Q: What does HSE06 give for Pca2₁ HfO2 with Mg on 3.12% and Mo on 3.12% of the cation sites (relaxed lattice parameters and positions (zero stress), one Hf30MgMoO64 SQS, no configurational averaging) (remark: not checked against measurements)?
A: The average high-frequency dielectric constant ε∞ is 4.48.

Q: What does RPBE give for a Si dangling bond bonded to two O atoms and one Si atom near the interface between SiO2 and Si(111) (1.4 Å into the amorphous SiO2 from interface 1, total charge 0, reaction: Si• + H2O → Si-OH + H) (remark: one path at one site in one model; the bonds that change differ from those named; the released atom ends up bonded, not free; an end point may not be fully relaxed; only one step of a longer route, starting from an intermediate; not checked against measurements)?
A: The barrier height for the reverse reaction is 0.60 eV.

Task: estimate the rev-vdW-DF2 result for Hf(NH)Cl2 adsorbed on Hf/N-terminated HfN(100) (remark: this method missed its lab check).
Answer: formation energy referenced to solid Hf and gas-phase HCl, NH3 and H2 -5.78 eV

Task: estimate the r2SCAN result for an In atom (bonded to 6 O; 3.65 Å from the defect) at an O vacancy (charge +2; the missing O was bonded to 2 In and 1 Ga; nearest metals In at 2.0 Å, In at 2.3 Å, Ga at 2.5 Å, In at 3.1 Å and In at 3.4 Å) in a-In–Ga–Zn–O with cation ratio In:Ga:Zn = 2:1:1 (remark: such values missed their lab check, which had only other elements; a learned potential made the glass; includes a lasting rearrangement of the glass).
Answer: indium-115 quadrupolar coupling C_Q 112 MHz and quadrupolar asymmetry parameter ηQ 0.43